Compound, Symmetry, Method, Result
ilmenite SnCdO3, -, DFT-LDA, average volume per atom 13 Å³ per atom
SnZnCl6, P3, DFT (PBEsol), reciprocal of the direction-averaged inverse hole effective mass 1.702 m0; energy relative to the R-3 ordering 12.24 meV/atom